Ba5Sr3Ca2Zn2 in I4mm, I4mm order with 47% unlike pairs by r²SCAN+SOC → calculated band gap E_g 0.00 eV
Ba2AgTl4Al3 in P-4m2 by BEEF-vdW → volume 29.3 Å³/atom
ordered Cd0.75Hg0.25S in R-3m by r²SCAN → volume 20.6 Å³/atom
TiCoNiCu in Pmmm by HSE06 → frequency of the lowest Γ-point optical mode (negative values denote imaginary frequencies) 173.6 cm^-1
Ba2GaSbO6 in Fm-3m by vdW-DF-C09 → ΔH_f -2.52 eV per atom
MoNi3 in Pmmm by GAM → calculated band gap E_g 0.00 eV
Be2CuGaTe4 in I-42m by HSE06 → ΔH_f -0.44 eV per atom
Mg2FeO4 in Cmmm, spins parallel by PBEsol → volume 10.1 Å³/atom
TaVCo4Mo2 in P-4m2 by r²SCAN → volume 12.8 Å³/atom
NbMoS4, free-standing 2D crystal, biaxially strained in plane by +4% by GFN1-xTB (tight binding) → N(E) within ~0.2 eV of E_F 1.057 states/eV per atom, E_strained − E_unstrained 27.52 meV atom⁻¹, average in-plane stress σ_2D (+ tensile, − compressive) 3.182 N/m
HfMnC in P-62m, -2.4% (0001) biaxial strain, out-of-plane dimension fixed by PBEsol → calculated band gap E_g 0.00 eV
Ba3FeSb2O6 in P-3m1 by CHGNet 0.3.0 (machine-learned potential) → volume 19.0 Å³/atom
In3BAs4 in Amm2 by PBEsol → ΔH_f 0.07 eV per atom
CoPt5Zn4 in P4/mmm by rVV10 → bulk modulus 173 GPa
Nd4Co3Ge8 in Pmm2 by PBE → volume 19.7 Å³/atom
H4PbNCl3 in R3 by r²SCAN+rVV10 → Debye temperature Θ_D from the average sound velocity 174.7 K